First-principles data

We ran DFT-r2SCAN on O replacing C complexed with a H interstitial in 4H-SiC (C k-site, spin moment 1 μB at q = 0, 0 μB at q = -1, not the ground-state structure at q = 0 but a metastable one) (remark: one charge would lose its carrier to a band; such energies were too low in their lab check) and found that its vertical optical ionization energy, electron to the conduction band, initial charge state -1 is 1.46 eV and its vertical photoluminescence energy for hole capture at charge -1 is 1.15 eV.
When Mo replacing Ga in GaAs (total spin moment of 1 μB in the 0 charge state and 0 μB in the -1 charge state) is calculated with DD-r2SCAN (remark: the spin is unsure; such values missed their lab check), the vertical optical ionization energy, electron to the conduction band, initial charge state -1 is 0.16 eV, the vertical photoluminescence energy for hole capture at charge -1 is 1.19 eV and the vertical optical transition energy for hole ionization at q = 0 is 1.32 eV.
We ran DFT-HSE06 on vanadium replacing B in cubic BAs (total spin moment of 2 μB in the 0 charge state and 3 μB in the -1 charge state, with a metastable structure in the -1 charge state) (remark: such energies were too low in their lab check) and found that its vertical optical ionization energy, electron to the conduction band, initial charge state -1 is 0.46 eV and its vertical photoluminescence energy for hole capture at charge -1 is 1.36 eV.
When Y replacing Zr complexed with a H interstitial in HfZrO₄ (Pc) (total spin moment of 1 μB in the -1 charge state and 0 μB in the -2 charge state, with a metastable structure in the -2 charge state) is calculated with DFT-HSE06 (remark: one charge is never the lowest (negative U); such energies were too low in their lab check), the vertical optical ionization energy, electron to the conduction band, initial charge state -2 is 4.85 eV.